DFT results

tetragonal La$_{2}$Cr$_{2}$CSi$_{2}$ (No. 139) was studied in DFT-PBEsol, where its formation energy from the elements equals -0.5 eV per atom.
tetragonal FeNi$_{2}$Al$_{4}$ (No. 139) was studied in MACE-MPA-0 (machine-learned potential), where its formation energy from the elements equals -0.5 eV per atom.
Within hybrid DFT (HSE06), tetragonal Cu$_{3}$GaTe$_{4}$ (No. 121) is found to have a formation energy from the elements of -0.2 eV per atom.
rhombohedral KMoBr$_{6}$ (No. 166) was studied in hybrid DFT (HSE06) (remark: doubtful: it relaxed to a cell whose proportions differ from the given one's by over 8%), where its formation energy from the elements equals -0.9 eV per atom.